DFT results

| formula | space group | system | method | remark | result |
|---|---|---|---|---|---|
| Au₂S₂Se₂SiZn | C2 | - | optB86b-vdW | doubtful: this method may have relaxed the cell to another structure than the given one | volume 22.3 Å³ per atom |
| ZrTa2C | Cmmm | +2% biaxial strain in the (001) plane, other dimensions held | vdW-DF-cx | - | density of states within about 0.2 eV of the Fermi level 0.548 states/eV per atom; mean Fermi velocity 3.451 10⁵ m/s; energy relative to the unstrained cell 18.87 meV/atom; mean in-plane stress, positive in tension 8.951 GPa |